RbAgO2 in Pmmm, N substituting for O, 1 in 16 by optB86b-vdW => cell spin magnetic moment 1 Bohr magnetons, highest spin moment of any atom 0.583 Bohr magnetons
hexagonal K3Bi in P63/mmc, Te substituting for Bi, 1 in 6 by SCAN (remark: doubtful) => cell spin magnetic moment 0.499 Bohr magnetons, highest spin moment of any atom 0.028 Bohr magnetons